We ran r²SCAN + T-matrix and Boltzmann transport on substitutional Si on the Be site in bromellite (beryllia) (neutral defects, 1 × 10²⁰ cm⁻³, directionally averaged) (remark: this method missed its lab check) and found that its lattice thermal conductivity at 300 K (free paths limited by boundaries to 20 nm) is 39.3 W/(m K), its lattice thermal conductivity at 300 K (free paths limited by boundaries to 100 nm) is 74.3 W/(m K) and its lattice thermal conductivity at 300 K (free paths limited by boundaries to 1000 nm) is 103 W/(m K).